Calculated properties

r²SCAN+rVV10 predicts that Nb_3/Si(100)-p(2×2), clean, asymmetric dimers (lowest form found, unreacted with the surface) (remark: this method missed its lab check; may include a change of the surface itself; an atom lies within the surface; the intact adatom is only metastable; a much lower form may have been missed; rests on an intact structure that is metastable against reacting with the surface; the flat form isn't level) has an average adatom–adatom binding energy per atom of the cluster, isolated-adatom reference (positive = attractive) of 0.19 eV and a binding energy of one atom to the rest of the adsorbed cluster, relative to an isolated adatom (positive if bound) of 0.52 eV.
r²SCAN+rVV10 predicts that an unsupported (100) film of bct (P42/mnm) AlN, 6 cation layers thick (indexed on a 5.3 × 5.3 × 3.1 Å cell, 2×1 cell, with 3 H2O taken up on each face per 33 Å² cell) (remark: not checked against measurements; sensitive to the arrangement of H; the k-mesh can miss a band edge) has an EA (bulk band edge, mean of both faces) of 0.98 eV.
rev-vdW-DF2 predicts that the reaction ZrCp2* → Zr(cyclo[CCHCHCHCH])(Cp)* + H* on Al-terminated D023-ZrAl3(110) (remark: this method puts whole depositions too far uphill; an adsorbate's ring lies on the surface, and has nearly left its metal) has a reaction energy at infinite separation of the adsorbed species of -0.34 eV.
optB88-vdW//rev-vdW-DF2 predicts that the reaction AlClF* → AlCl* + F* on Al-terminated NiAl(100) (remark: the same calculation in rev-vdW-DF2 missed its lab check) has an activation barrier relative to the adsorbed reactant of 0.35 eV.